compound	space group	theory	remark	formation energy [eV per atom]
Pb₂CdS₃	Amm2, #38	mBEEF	doubtful: it includes the strain energy of another functional's geometry	-0.47
Cu₄CdAl	C2/m, #12	PET-OMAD-S (machine-learned potential)	-	-0.07
Hf₅Rh	C2/m, #12	DFT-PBEsol	-	-0.27
Ag₁₀Au₂In₃Bi	Pmmm, #47	TM	doubtful: it includes the strain energy of another functional's geometry	-0.05
Sr₂Cd₃ZnGa₄	P-4m2, #115	PET-OMat-S (machine-learned potential)	-	-0.29
SbSe₂	P-3m1, #164	DFT (LDA)	doubtful: it includes the strain energy of another functional's geometry	-0.16
Li2InAsI6	R-3	DFT (LDA)	doubtful: it includes the strain energy of another functional's geometry	-0.95
Ti₆VCrMn₈	I4/mmm, #139	DFT-r2SCAN	-	-0.04
CdNi2Br6	P-31m	SCAN	doubtful: it includes the strain energy of another functional's geometry	-0.96
LaHgGa	P6₃/mmc, #194	DFT (LDA)	-	-0.62
RuCo₆Ni	P4/mmm, #123	DFT-r2SCAN	-	0.05
hexagonal zirconium monoxide	P-62m, #189	RPA@r²SCAN	-	-2.86
Sr₄Ir₄Ga₂SiGe	I4mm, #107	DFT-HSE06	doubtful: it includes the strain energy of another functional's geometry	-0.69
Ti₄FeAl₂O	P-3m1, #164	GAM	doubtful: it relaxed to a cell whose proportions differ from the given one's by over 8%	-0.62
Pb3Cd5S8	P3m1	DFT-r2SCAN	-	-0.65
Cs₂Na₂HfS₄	C222, #21	DFT-HSE06	-	-1.46
Cd₂HgZnS₄	Cm, #8	DFT (LDA)	doubtful: it includes the strain energy of another functional's geometry	-0.64
Cr₂GaN MAX phase	-	DFT-r2SCAN	-	-0.39
Ga4S4SeTe	C2/m	DFT-r2SCAN	doubtful: it includes the strain energy of another functional's geometry	-0.10
In₃Bi₆SbAs₂	C2/m, #12	vdW-DF2	-	0.11
CsHg	Pm-3m	DFT (LDA)	doubtful: it includes the strain energy of another functional's geometry	-0.14
Hf₆TlGaN	F-43m, #216	DFT-HSE06	doubtful: it includes the strain energy of another functional's geometry	-0.49
GdAsSO₂	Cm, #8	DFT-PBEsol	-	-1.91
Mn2Cr3GaS8	R-3m	DFT-HSE06	not the ground state	-1.06